Computed values

According to PBE0, LiO32Sr23Zr4 (space group Cm, no. 8) (remark: the magnetic order is undecided) has a magnetic moment of 0.02 μB per atom.
At the HSE06 level, NaLi2Gd2AlSi2O8F4 (space group Ibca) (remark: the magnetic order is undecided) shows a magnetic moment of 0.00 μB per atom.
At the r²SCAN+rVV10 level, K2TeOF4 (space group Cmcm) shows a magnetic moment of 0.00 μB per atom.
At the r²SCAN+D4 level, Nb2S (space group P63/mmc, no. 194) shows a magnetic moment of 0.00 μB per atom.
At the r2SCAN level, Co2Mn2NiRhSn2 (space group R3m, no. 160) shows a magnetic moment of 1.38 μB per atom.
According to r2SCAN, Li2GdAlNb20O32 (space group P1) (remark: the magnetic order is undecided) has a magnetic moment of 0.12 μB per atom.
According to r2SCAN, Li5Ta6Se12 (space group Cm) (remark: the magnetic order is undecided) has a magnetic moment of 0.04 μB per atom.
According to r²SCAN+rVV10, Cu2FHf4KP2Se2Si4 (space group I4/mmm, no. 139) has a magnetic moment of 0.00 μB per atom.
At the r2SCAN level, BaGeO3 (space group P21) shows a magnetic moment of 0.00 μB per atom.
According to r²SCAN+rVV10, ordered Ga0.5Al0.5N (space group Pmc21, no. 26) has a magnetic moment of 0.00 μB per atom.
According to r²SCANh, Cu2ZnSiSe2S2 (space group P-4c2) has a magnetic moment of 0.00 μB per atom.
According to r2SCAN, Co3Si5 (space group R-3m, no. 166) has a magnetic moment of 0.00 μB per atom.